Simulation summary

r2SCAN ΔSCF on r2SCAN+rVV10 geometries predicts that an F atom (in ClF, which has no bond to the surface; bonded to Cl) of reacted ClF3 (split into ClF (with no bond to the surface), CH3F (with CH3 from the slab, with no bond to the surface) and F (on Si)) on CH3–Si(111) with 100% coverage of the atop sites (adsorption density 0.87 nm⁻²) (remark: not checked against measurements; other products may be lower; less sure, as electrons probably drifted into a level that the hole pulls down; a charge-transfer final state, so the main line may lie higher) has a ΔBE F 1s vs. gaseous ClF3 reference averaged over 3 F atoms bonded to Cl of -4.32 eV and a final-state component of the F 1s core-level shift (CLS) vs. F bonded to Cl in gas-phase ClF3, mean of 3 such atoms of -3.65 eV. HSE06 ΔSCF on r2SCAN geometries predicts that a complex of a fluorine dopant on an oxygen site and a hafnium dopant on an yttrium site in cubic O3Y2 (charge 0, on the Y site with 6 O at 2.25 to 2.33 Å, atom: F with 4 Y at 2.28 to 2.44 Å and 5 O at 2.56 to 2.66 Å, part of the defect) (remark: such values missed their lab check, which had only other elements) has a F 1s BE shift referenced to the fluorine-on-oxygen defect with charge +1 of -1.71 eV. r2SCAN ΔSCF on r2SCAN+rVV10 geometries predicts that an F atom (bonded to C; F-C 1.43 Å; one of 2 alike) of intact adsorbed hexafluorobutadiene on clean monoclinic HfO2(001) slab (adsorption density 0.95 nm⁻²) (remark: not checked against measurements; the surface is metastable, as it has a lower form; at best metastable, as a reacted form is lower; a bond of the surface opens) has a ΔBE F 1s vs. gaseous C4F6 reference averaged over 2 F atoms bonded to C of -2.87 eV, a ΔBE_i(F 1s) vs. gas-phase C4F6 (F bonded to C), mean over 2 such atoms of -1.06 eV and a final-state component of the F 1s core-level shift (CLS) vs. F bonded to C in gas-phase C4F6, mean of 2 such atoms of -1.81 eV. HSE06 ΔSCF on r2SCAN+rVV10 geometries gives an F atom (bonded to Zr of the surface) of reacted hexafluorobutadiene (split into C4F4 (on O and Zr) and 2 × F (on Zr)) on clean monoclinic ZrO2(-111) slab (adsorption density 0.75 nm⁻²) (remark: not checked against measurements; other products may be lower) a shift in F 1s binding energy relative to F–C in gaseous C4F6 at 1.31 Å bond length of -6.11 eV. HSE06 ΔSCF on r2SCAN geometries predicts that a complex of a fluorine dopant on an oxygen site and the silicon vacancy in zircon (O4SiZr) (charge -3, atom: F with 2 Zr at 2.04 to 2.23 Å and 2 O at 2.41 to 2.59 Å, part of the defect) (remark: such values missed their lab check, which had only other elements) has a F 1s BE shift referenced to the fluorine-on-oxygen defect with charge +1 of -4.43 eV. RPBE ΔSCF on r2SCAN+rVV10 geometries gives an F atom (bonded to C, and to Ti of the surface; F-C 1.57 Å, F-surface Ti 2.10 Å; one of 2 alike) of intact adsorbed hexafluorobutadiene on bare C54-TiSi2(001) (coverage 0.64 per nm²) (remark: not checked against measurements; the thin slab distorts; the surface is metastable, as it has a lower form; at best metastable, as a reacted form is lower) a ΔE_B(F 1s) + Φ(adsorbate-free surface), relative to the average over 2 F bonded to C in gaseous C4F6 of -4.92 eV. HSE06 ΔSCF on r2SCAN geometries gives a complex of a fluorine dopant on a sulfur site and a tantalum dopant on a molybdenum site in 2H-MoS2 (2H polytype, at the measured lattice, charge 0, atom: F with 1 Ta at 2.19 Å, 2 Mo at 2.22 to 2.23 Å and 1 S at 2.81 Å, part of the defect) (remark: such values missed their lab check, which had only other elements) a F 1s BE shift referenced to the fluorine-on-sulfur defect with charge -1 of 2.42 eV. PBEsol ΔSCF on r2SCAN+rVV10 geometries gives an F atom (bonded to C; one of 3 alike) of intact adsorbed hexafluorobutadiene on clean Mo(110) surface (adsorption density 0.89 nm⁻²) (remark: not checked against measurements; at best metastable, as a reacted form is lower) a ΔE_B(F 1s) + Φ(adsorbate-free surface), relative to the average over 3 F bonded to C in gaseous C4F6 of -3.65 eV.